Task: estimate the TM result for V2In intermetallic [I4/mmm] ([001] axis strained uniaxially by +3%).
Answer: electronic density of states near the Fermi level (within about 0.2 eV) 0.727 states/eV per atom and avg. Fermi velocity vF 3.425 10⁵ m/s

Q: What does optB86b-vdW give for Ta5Mo3 [P4/mmm]?
A: The electronic density of states near the Fermi level (within about 0.2 eV) is 0.895 states/eV per atom.

Task: estimate the r2SCAN+rVV10 result for HfSn2 [Cmcm] (-2.25% biaxial strain in the (001) plane, other dimensions held).
Answer: electronic density of states near the Fermi level (within about 0.2 eV) 0.314 states/eV per atom

Q: What does BLYP give for Al2In2PAs3 [C2/m]?
A: The electronic density of states near the Fermi level (within about 0.2 eV) is 0.430 states/eV per atom.

Task: estimate the DFT (LDA) result for RbNaO6 [C2/m].
Answer: electronic density of states near the Fermi level (within about 0.2 eV) 1.480 states/eV per atom

Task: estimate the DFT (LDA) result for CaPdNiP2 [I-4m2].
Answer: electronic density of states near the Fermi level (within about 0.2 eV) 0.427 states/eV per atom

Task: estimate the DFT-PBEsol result for SrAl5 intermetallic [F-43m] (remark: doubtful).
Answer: electronic density of states near the Fermi level (within about 0.2 eV) 0.585 states/eV per atom

Task: estimate the AM05 result for TaCo2P2 (tantalum cobalt phosphide) [P-3m1] (constrained to the ZrCo2P2 lattice).
Answer: electronic density of states near the Fermi level (within about 0.2 eV) 0.569 states/eV per atom